Computed values

N_O-H complex near the a-HfO2/a-InGa3Zn2O8 interface, 6.4 Å into the a-InGa3Zn2O8 from interface 1 / DFT-HSE06 (remark: one site in one model; the passivant doesn't stay bonded at the defect; not checked against measurements) / energy released on binding a free H atom, with the defect in charge state 0 both before and after 4.79 eV / energy required to remove the H atom to a free atom, with the Fermi level at midgap of amorphous InGa3Zn2O8 4.60 eV / binding energy E_b referenced to an isolated H atom, positive for a bound state, for the Fermi level at the conduction band minimum of amorphous InGa3Zn2O8 3.69 eV
Ge_In-H complex near the a-Al2O3/a-In3GaZn2O8 interface, 2.3 Å into the a-In3GaZn2O8 from interface 1 / HISS (remark: one site in one model; not checked against measurements) / binding energy of H relative to a free H atom (positive if bound), Fermi level at the VBM of amorphous In3GaZn2O8 6.38 eV / energy required to remove the H atom to a free atom, with the Fermi level at midgap of amorphous In3GaZn2O8 4.79 eV / binding energy E_b referenced to an isolated H atom, positive for a bound state, for the Fermi level at the conduction band minimum of amorphous In3GaZn2O8 3.19 eV
near-interfacial V_O defect with one H atom added, a-HfO2 on a-InGaZnO4, 5.7 Å into the a-HfO2 from interface 1 / DFT-HSE06 (remark: one site in one model; a lower structure may be missing; not checked against measurements) / energy released on binding a free H atom, with the defect in charge state +2 both before and after 0.03 eV
Hf_In-H complex near the a-HfO2/a-In3GaZn2O8 interface, 3.1 Å into the a-In3GaZn2O8 from interface 1 / HISS (remark: one site in one model; not checked against measurements) / binding energy of H relative to a free H atom (positive if bound), Fermi level at the VBM of amorphous In3GaZn2O8 5.34 eV / energy required to remove the H atom to a free atom, with the Fermi level at midgap of amorphous In3GaZn2O8 3.75 eV / binding energy E_b referenced to an isolated H atom, positive for a bound state, for the Fermi level at the conduction band minimum of amorphous In3GaZn2O8 2.15 eV
regular Si-Si bond with added H near the interface of nitrided SiO2 on Si(001), 1.2 Å on the silicon side of interface no. 1 / DFT-r2SCAN (remark: one site in one model; the defect moves or rebonds away from this site; not checked against measurements) / energy released on binding a free H atom, with the defect in charge state 0 both before and after 1.60 eV
V_O–H complex near the a-SiO2/a-InGaZnO4 interface, model 2, 3.4 Å into the a-InGaZnO4 from interface 2 / DFT-HSE06 (remark: one site in one model; the passivant doesn't stay bonded at the defect; includes a wider rearrangement of the stack; not checked against measurements) / energy released on binding a free H atom, with the defect in charge state +1 both before and after 3.70 eV / binding energy E_b referenced to an isolated H atom, positive for a bound state, for the Fermi level at the conduction band minimum of amorphous InGaZnO4 3.13 eV
Ti_Zn-H complex near the a-HfO2/a-InGaZn4O7 interface, 2.0 Å into the a-InGaZn4O7 from interface 1 / DFT-r2SCAN (remark: one site in one model; an unsure charge correction; not checked against measurements) / binding energy of H relative to a free H atom (positive if bound), Fermi level at the VBM of amorphous InGaZn4O7 4.49 eV / energy required to remove the H atom to a free atom, with the Fermi level at midgap of amorphous InGaZn4O7 3.83 eV / binding energy E_b referenced to an isolated H atom, positive for a bound state, for the Fermi level at the conduction band minimum of amorphous InGaZn4O7 3.17 eV
dangling bond on nitrogen bridging two silicon atoms, with hydrogen introduced, near the interface of a Si2N2O film on (001)-oriented Si, 4.7 Å into the a-Si2N2O from interface 2 / HISS (remark: one site in one model; a lower structure may be missing; not checked against measurements) / energy released on binding a free H atom, with the defect in charge state 0 both before and after 5.19 eV / dissociation energy to release a free H atom with the Fermi level at the VBM of Si (positive if bound) 5.11 eV / binding energy relative to an isolated H atom with the Fermi level at Si midgap (positive = bound) 4.41 eV / BE relative to gas-phase atomic H (E_C − E_F = 0 in Si, positive = favorable binding) 3.70 eV
O vacancy with added H near the interface of amorphous HfO2 on monolayer WSe2, 2.0 Å into the a-HfO2 from interface 1 / HISS (remark: one site in one model; the defect moves or rebonds away from this site; includes a wider rearrangement of the stack; a lower structure may be missing; the passivant doesn't stay bonded at the defect; a nearby site is lower; a lower state of another sort isn't counted; an unsure charge correction; not checked against measurements) / binding energy (positive if bound) relative to a free H atom (Fermi level at the VBM of monolayer WSe2) 3.55 eV / binding energy (positive if bound) relative to a free H atom (Fermi level at mid-gap of monolayer WSe2) 2.64 eV
an O vacancy with added H near the interface of amorphous Al2O3 on amorphous InGaZnO4, 2.5 Å into the amorphous InGaZnO4 from interface 2 / DFT-HSE06 (remark: one site in one model; a nearby site is lower; a lower state of another sort isn't counted; the passivant doesn't stay bonded at the defect; not checked against measurements) / energy released on binding a free H atom, with the defect in charge state +1 both before and after 4.13 eV
V_O–H complex near the a-Al2O3/bixbyite In2O3(001) interface, 5.2 Å into the a-Al2O3 from interface 1 / DFT-HSE06 (remark: one site in one model; a nearby site is lower; a lower state of another sort isn't counted; a lower structure may be missing; the passivant doesn't stay bonded at the defect; includes a wider rearrangement of the stack; not checked against measurements) / energy released on binding a free H atom, with the defect in charge state +2 both before and after 2.35 eV / energy released on capturing an isolated hydrogen atom from vacuum (E_F − E_V = 0 in bixbyite In2O3) 8.44 eV / energy cost of removing the bound H as a free atom with E_F at mid-gap of bixbyite-phase In2O3 7.14 eV
Ga dangling bond (backed by three N) with added H near the interface of SiO2 on GaN(1-100), at a depth of 0.6 Å in the GaN from interface 1 / DFT-HSE06 (remark: one site in one model; a lower structure may be missing; not checked against measurements) / energy released on binding a free H atom, with the defect in charge state 0 both before and after 3.32 eV / H binding energy E_b (free-atom reference, positive if bound, E_F at the GaN CBM) 3.32 eV